Computed values

With HSE, we obtain for Ta2O3Cl3 (space group Cmmm) a volume of 24.7 Å³/atom.

With r2SCAN+rVV10, we obtain for Ag4CuI5 (space group C2/m) a volume of 30.8 Å³/atom.

With r2SCAN+rVV10, we obtain for TiO(SeO3) (space group P21/c) a density of 3.84 g/cm³, an energy above competing phases of 156 meV/atom and a cohesive energy of 5.12 eV/atom.

Calculations on SnGe2N4 (space group R-3m) (wavelength: 355, thickness: 2000, diameter: 50, bias: 3, gap: HSE06, bands: semilocal, electron mobility: 294) with a photodiode's simulation (drift-diffusion from r2SCAN and HSE06, with an input set by hand) (remark: with an input set by hand) yield a photodiode bandwidth of 10.02 GHz, a quantum efficiency at 355 nm of 98 %, a bandwidth-efficiency product of 9.82 GHz and a saturation current density of 968.9 A/cm².